Simulation summary

RPBE//r²SCAN+rVV10 run on Si(110) surface with all other surface sites capped by H, reaction SiH3Cl(g) → SiH3* + Cl* (dissociative adsorption) at two top atoms that surface each other across a trough (bare Si and bare Si), surface cell area 1.25 nm² (remark: not checked against measurements) finished: adsorption energy of the reactant before it reacts (negative values mean binding) = 0.15 eV, energy of reaction, from isolated reactants to product = -1.64 eV